DFT results

We ran r2SCAN+rVV10 on barium aluminum phosphide (Ba3Al2P4) (space group No. 15) and found that its B_0 is 50 GPa.